DFT results

Formula	Functional	Result
film of P-3m1 BaMg2Bi2(0001) on I4/mmm Ba2ZrO4(001)	r2SCAN+rVV10 with HSE06 band edges	E_v(BaMg2Bi2) - E_v(Ba2ZrO4) 4.07 eV; E_c(BaMg2Bi2) - E_c(Ba2ZrO4) 0.0254 eV
film of Fm-3m SrCl2(111) on R-3m CsICl2(01-12), fit 2	r2SCAN+rVV10 with HSE06 band edges	E_v(SrCl2) - E_v(CsICl2) -1.06 eV; E_c(SrCl2) - E_c(CsICl2) 2.38 eV